{"formula": "Hf2PbC (hafnium lead carbide)", "sg": "P6_3/mmc", "case": "silicon replacing carbon (Si_C), 1 in 8", "xc": "optB88-vdW", "density of electronic states g(E) within roughly 0.4 eV on either side of the Fermi level [states/eV per atom]": 0.391}
{"formula": "W4VSi3(101) slab", "sg": "I4/mcm", "case": "6.4 Å film", "xc": "HISS", "calculated energy band gap [eV]": 0.00}
{"formula": "Rh2LaP2", "sg": "I4/mmm", "case": "neutral rhodium vacancy defect (Vac_Rh) (5-fold site), 30-atom cell, from the pure elements", "xc": "MACE-MPA-0 (machine-learned potential)", "defect formation energy [eV]": 1.80}
{"formula": "CrMgRbF6", "sg": "P312", "xc": "LDA", "largest on-site spin moment [μB]": 2.970}
{"formula": "A15 PdTi3", "case": "platinum replacing palladium (Pt_Pd), 1 in 8", "xc": "r2SCAN+SOC", "substitutional energy [eV]": -1.41}
{"formula": "TiTa4C5", "sg": "R-3m", "case": "phosphorus replacing carbon (P_C) (site 2 of 3), 1 in 20", "xc": "r2SCAN+SOC", "density of electronic states g(E) within roughly 0.4 eV on either side of the Fermi level [states/eV per atom]": 0.288}
{"formula": "W5As4", "sg": "I4/m", "xc": "r²SCAN", "cell volume per atom [A^3/atom]": 16.9}
{"formula": "cubic palladium diselenide", "xc": "HSE06", "density of electronic states g(E) within roughly 0.4 eV on either side of the Fermi level [states/eV per atom]": 0.437}
{"formula": "2H-tin disulfide", "case": "bismuth replacing tin (Bi_Sn), 1 in 9", "xc": "LDA (VWN)", "calculated E_LUMO − E_HOMO [eV]": 0.000}
{"formula": "Pd7Mn3(100) slab", "sg": "C2/m", "case": "6.8 Å film", "xc": "PBEsol", "remark": "not the ground state", "mean nearest-neighbour (NN) spacing [Å]": 2.619, "z_max − z_min of the slab's atomic positions [Å]": 5.255, "shortest nearest-neighbor distance [Å]": 2.580}
{"formula": "Co2RhNb2", "sg": "P4/mbm", "case": "nickel replacing rhodium (Ni_Rh), 1 in 6", "xc": "r²SCAN", "density of electronic states g(E) within roughly 0.4 eV on either side of the Fermi level [states/eV per atom]": 0.765}
{"formula": "ε-Al8Fe5", "xc": "r²SCAN", "remark": "doubtful: it includes the strain energy of another functional's geometry", "E_f [eV atom⁻¹]": -0.21}